First-principles data

Within r2SCAN, the (11-20) face of Cs2AgAuTe2 (space group P-6m2, No. 187) (thickness t = 4.7 Å) is found to have a specific surface energy of 0.17 J/m^2.

The (101) face of Ti6CSb2 (space group Fm-3m, No. 225) (thickness t = 9.6 Å) was studied in r2SCAN, where its specific surface energy equals 1.43 J/m^2.

Within vdW-DF2, the (010) face of Ba2CN2I2 (space group C2/m, No. 12) (thickness t = 4.7 Å) (remark: doubtful: it includes the strain energy of another functional's geometry) is found to have a specific surface energy of 0.30 J/m^2.

The (11-20) face of scandium monoselenide (ScSe) (space group P-6m2, No. 187) (thickness t = 16.3 Å) was studied in r2SCAN, where its specific surface energy equals 0.83 J/m^2.

Within LDA, the (010) face of ScZr5N6 (space group C2/m, No. 12) (thickness t = 14.5 Å) (remark: doubtful: it includes the strain energy of another functional's geometry) is found to have a specific surface energy of 3.23 J/m^2.

Within HSE06, the (110) face of IrRhCoAl3 (space group P4mm, No. 99) (thickness t = 6.2 Å) (remark: doubtful: it includes the strain energy of another functional's geometry) is found to have a specific surface energy of 2.16 J/m^2.

Within optB88-vdW, the (001) face of NaMoF6 (space group Fm-3m, No. 225) (thickness t = 8.3 Å) (remark: doubtful: it includes the strain energy of another functional's geometry) is found to have a specific surface energy of 0.18 J/m^2.

The (100) face of Cs2ZnSnTe4 (space group I-42m, No. 121) (thickness t = 13.5 Å) was studied in r2SCAN+SOC (remark: doubtful: it includes the strain energy of another functional's geometry), where its specific surface energy equals 0.19 J/m^2.

The (010) face of Ag2SiTe3 (space group Cc, No. 9) (thickness t = 19.9 Å) was studied in r2SCAN+D3(BJ)-ATM, where its specific surface energy equals 0.37 J/m^2.

The (11-20) face of FeCo3Ni4 (space group R3m, No. 160) (thickness t = 3.7 Å) was studied in r2SCAN, where its specific surface energy equals 2.44 J/m^2.

The (100) face of CsRbPdSe2 (space group Imm2, No. 44) (thickness t = 15.3 Å) was studied in vdW-DF-cx (remark: doubtful: it includes the strain energy of another functional's geometry), where its specific surface energy equals 0.72 J/m^2.

The (110) face of Pt5NiCu4 (space group P4/mmm, No. 123) (thickness t = 7.7 Å) was studied in HSE06 (remark: doubtful: it includes the strain energy of another functional's geometry), where its specific surface energy equals 1.74 J/m^2.